Computed values

Formula  Symmetry  Case  Method  Remark  Theoretical direct band gap [eV]  experiment
CaGeHgSe<sub>3</sub>  P-6, hexagonal  -  GW (G₀W₀@PBE)  -  2.233  -
Cd4Hg2SeS5  P3m1  -  DFT (r2SCAN)  -  0.586  -
ZnP4  P41212  +2.4% uniaxial strain along [100], other dimensions held  PBE0@PBE  -  2.049  -
rutile O<sub>2</sub>Sn  P4<sub>2</sub>/mnm, tetragonal  uniaxial [001] strain of -1.5%  HSE06@PBE  -  2.456  unstrained O2Sn (rutile, P42/mnm): band gap = 3.54 eV (298 K, direct)
ordered ZnS<sub>0.5</sub>Se<sub>0.5</sub>  P3m1, trigonal  -2.4% biaxial strain parallel to (0001)  HSE06@PBE  -  2.530  -
CuPt-ordered InP<sub>0.5</sub>As<sub>0.5</sub>  -  (0001) biaxial strain, ε<sub>∥</sub> = +3%, ε<sub>⊥</sub> = 0  HSE03  doubtful: the gap is so narrow that the bands may be crossed or inverted  0.159  -
BeO<sub>2</sub>Zn  C2/m, monoclinic  -  HSE06@PBE  -  4.040  -
AsB<sub>3</sub>Ga<sub>3</sub>N<sub>5</sub>  Cm, monoclinic  uniaxial [100] strain of +2.4%  HSE06@PBE  -  1.354  -
ZnBi2GeO6  R3  on the lattice of ZnBi2SnO6  DFT-PBE  -  2.900  -
Sr2HfPbO6  Fm-3m  at 5 GPa  TPSS  -  2.896  -
Ca<sub>2</sub>F<sub>6</sub>Sr  I4/mmm, tetragonal  (001) biaxial strain, ε<sub>∥</sub> = +2%, ε<sub>⊥</sub> = 0  PBE0  -  9.609  -
La<sub>3</sub>N<sub>3</sub>O<sub>4</sub>Si<sub>2</sub>  Immm, orthorhombic  +2.25% biaxial strain parallel to (001)  vdW-DF-cx  -  1.738  -